## ZnMo2O7 (space group P21)
r²SCAN results
calculated density: 3.39 g/cm3
energy above the convex hull of competing phases: 52 meV atom⁻¹
E_coh: 5.23 eV/atom

## Ca3Ti5O12 (space group #167)
r2SCAN+U results
calculated density: 3.67 g/cm3
energy above the convex hull of competing phases: 9 meV atom⁻¹

## NdSiBr (space group P-3m1)
HSE results
calculated density: 4.90 g/cm3
energy above the convex hull of competing phases: -11 meV atom⁻¹

## CaHg(CO3)2 (space group #148)
r²SCAN results
calculated density: 4.88 g/cm3
energy above the convex hull of competing phases: -4 meV atom⁻¹
E_coh: 5.19 eV/atom

## TbAl2Si2 (space group #164)
vdW-DF-cx results
calculated density: 4.50 g/cm3
energy above the convex hull of competing phases: 13 meV atom⁻¹
electronic DOS g(E_F): 0.33 per eV per atom

## Nb4CoSi (space group #124)
r²SCAN results
calculated density: 7.97 g/cm3
energy above the convex hull of competing phases: 25 meV atom⁻¹
E_coh: 6.18 eV/atom
electronic DOS g(E_F): 0.88 per eV per atom

## Ge5Se6 (space group C2/m)
r2SCAN+rVV10 results
calculated density: 5.67 g/cm3
energy above the convex hull of competing phases: 88 meV atom⁻¹
E_coh: 3.49 eV/atom
electronic DOS g(E_F): 0.36 per eV per atom

## Al8SbAs7 (space group #216)
r2SCAN+rVV10 results
calculated density: 3.81 g/cm3
energy above the convex hull of competing phases: 20 meV atom⁻¹
E_coh: 3.93 eV/atom

## Sc(OH)3 (space group #148)
r²SCAN results
calculated density: 2.63 g/cm3
energy above the convex hull of competing phases: -5 meV atom⁻¹
E_coh: 4.86 eV/atom
experiment: Sc(OH)3 (Im-3): density 2.65 g/cm³

## MnNb2O6 (space group Pbcn)
r²SCAN results
calculated density: 5.32 g/cm3
energy above the convex hull of competing phases: -58 meV atom⁻¹
E_coh: 6.44 eV/atom
experiment: density 5.28 g/cm³ (manganocolumbite)

## ScMn2 (space group #63)
r²SCAN results
calculated density: 5.12 g/cm3
energy above the convex hull of competing phases: 7 meV atom⁻¹
E_coh: 3.63 eV/atom
electronic DOS g(E_F): 0.76 per eV per atom

## Gd3YV4O16 (space group #21)
r²SCAN results
calculated density: 5.18 g/cm3
energy above the convex hull of competing phases: 1 meV atom⁻¹
E_coh: 6.61 eV/atom

## Ca2NiTeO6 (space group #14)
r2SCAN+U results
calculated density: 5.18 g/cm3
energy above the convex hull of competing phases: -15 meV atom⁻¹

## Sc3In (space group Pm-3m)
r²SCAN results
calculated density: 4.48 g/cm3
energy above the convex hull of competing phases: 17 meV atom⁻¹
E_coh: 3.98 eV/atom
electronic DOS g(E_F): 0.60 per eV per atom
experiment: Sc3In (hexagonal, P63/mmc): density 4.38 g/cm³

## YZr3Ir2 (space group #227)
r²SCAN results
calculated density: 9.59 g/cm3
energy above the convex hull of competing phases: 178 meV atom⁻¹
E_coh: 6.52 eV/atom
electronic DOS g(E_F): 1.05 per eV per atom

## NbReSi (space group #46)
r²SCAN results
calculated density: 11.36 g/cm3
energy above the convex hull of competing phases: -74 meV atom⁻¹
E_coh: 6.79 eV/atom
electronic DOS g(E_F): 0.43 per eV per atom